Simulation summary

With LDA, we obtain for titanium dioxide (P4₂/nmc) (7.5 GPa) an enthalpy difference with respect to the P21/c structure of 103.2 meV atom⁻¹.